Relaxed structures from a DFT study of an ordered monolayer of the amine C6H7N (R-NH2 → RNH2*, R = phenyl) on bare Mo(110)

They can include metastable forms, forms that only their symmetry keeps from distorting, and reference structures, such as a clean host or a free molecule. Many lattices were held, and may come from another functional. Learned potentials proposed many of the starting structures, and made any amorphous part.

A slab (12 C, 14 H, 28 Mo and 2 N atoms), relaxed in rev-vdW-DF2 with the first 14 atoms held:
56
Lattice="4.538 10.2683 0 -3.6304 2.5671 0 0 0 30" pbc="T T F"
Mo -1.815 1.284 1
Mo -2.723 3.851 1
Mo 0 3.851 1
Mo -0.908 6.418 1
Mo 1.815 6.418 1
Mo 0.908 8.985 1
Mo 3.63 8.985 1
Mo 0 0 3.223
Mo -0.908 2.567 3.223
Mo -1.815 5.134 3.223
Mo 0.908 5.134 3.223
Mo 0 7.701 3.223
Mo 2.723 7.701 3.223
Mo 1.815 10.268 3.223
Mo -1.826 1.294 5.449
Mo -0.011 3.837 5.434
Mo -2.732 3.856 5.472
Mo -0.908 6.421 5.458
Mo 1.818 6.407 5.463
Mo 0.916 8.994 5.458
Mo 3.633 9.001 5.457
Mo -1.84 5.163 7.545
Mo -3.619 2.571 7.561
Mo 0.907 5.123 7.625
Mo 2.732 7.647 7.588
Mo -0.929 2.592 7.747
Mo 0.01 7.667 7.724
Mo 1.782 10.319 7.711
H 2.527 7.236 9.509
C 1.408 7.58 9.535
H 1.024 5.431 9.628
C 0.487 6.452 9.656
H 3.007 9.54 9.891
N 2.024 9.839 10.029
H -0.133 1.784 10.15
N -0.574 2.72 10.103
H 0.214 3.385 10.089
H 1.396 12.392 10.316
C 1.192 8.738 10.372
C -0.534 6.536 10.686
H 1.976 10.619 10.692
H -1.202 5.68 10.824
C -2.734 2.512 11.266
C -1.402 2.938 11.265
C 0.245 8.754 11.371
C -0.616 7.623 11.528
H 0.109 9.64 12
H -1.378 7.652 12.312
C -3.513 2.634 12.423
C -0.873 3.545 12.408
H 0.168 3.883 12.406
H 3.62 9.98 12.427
C -1.662 3.698 13.55
C -2.977 3.226 13.568
H -1.239 4.178 14.435
H 0.04 0.769 14.465
